DFT results

G0W0 from r²SCAN, with spin-orbit coupling where it matters, averaged at 300 K, over all directions predicts that K8Bi3Ta5O24 in No. 160 (start: r²SCAN, carriers: electrons) has an average electron effective mass (G0W0) of 0.29 m₀. G0W0 from r²SCAN, with spin-orbit coupling where it matters, averaged at 300 K, over all directions gives NaScS2 in No. 166 an average electron effective mass (G0W0) of 0.70 m₀. G0W0 from r²SCAN, with spin-orbit coupling where it matters, averaged at 300 K, over all directions gives strontium metatantalate in No. 123 an average electron effective mass (G0W0) of 0.44 m₀. G0W0 from r²SCAN, with spin-orbit coupling where it matters, averaged at 300 K, over all directions gives GaSiS in No. 166 (start: r²SCAN, carriers: electrons) an average electron effective mass (G0W0) of 0.22 m₀. G0W0 from r²SCAN, with spin-orbit coupling where it matters, averaged at 300 K, over all directions gives In2SiSe in No. 122 (start: r²SCAN, carriers: electrons) an average electron effective mass (G0W0) of 0.07 m₀. G0W0 from r²SCAN, with spin-orbit coupling where it matters, averaged at 300 K, over all directions gives 1T-platinum disulfide an average electron effective mass (G0W0) of 0.40 m₀. G0W0 from r²SCAN, with spin-orbit coupling where it matters, averaged at 300 K, over all directions predicts that PtSiS in R3 (start: r²SCAN, carriers: electrons) has an average electron effective mass (G0W0) of 0.67 m₀. G0W0 from r²SCAN, with spin-orbit coupling where it matters, averaged at 300 K, over all directions predicts that Li5B3C11F2 in P3 (start: r²SCAN, carriers: electrons) has an average electron effective mass (G0W0) of 0.17 m₀. G0W0 from r²SCAN, with spin-orbit coupling where it matters, averaged at 300 K, over all directions gives Cs2Pd3PtSe6 in R-3m (start: r²SCAN, carriers: electrons) an average electron effective mass (G0W0) of 0.73 m₀. G0W0 from r²SCAN, with spin-orbit coupling where it matters, averaged at 300 K, over all directions gives ZnInGaGeAs4 in No. 82 (start: r²SCAN, carriers: electrons) an average electron effective mass (G0W0) of 0.05 m₀. G0W0 from r²SCAN, with spin-orbit coupling where it matters, averaged at 300 K, over all directions predicts that Na6LiSc14As7S14 in No. 146 has an average electron effective mass (G0W0) of 0.52 m₀. G0W0 from r²SCAN, with spin-orbit coupling where it matters, averaged at 300 K, over all directions gives Ruddlesden-Popper strontium orthotitanate an average electron effective mass (G0W0) of 0.70 m₀. G0W0 from r²SCAN, with spin-orbit coupling where it matters, averaged at 300 K, over all directions predicts that PdZrS2 in No. 156 has an average electron effective mass (G0W0) of 1.24 m₀. G0W0 from r²SCAN, with spin-orbit coupling where it matters, averaged at 300 K, over all directions predicts that silver tantalate in No. 167 has an average electron effective mass (G0W0) of 0.53 m₀. G0W0 from r²SCAN, with spin-orbit coupling where it matters, averaged at 300 K, over all directions gives ZrRuSe in F-43m an average electron effective mass (G0W0) of 0.18 m₀.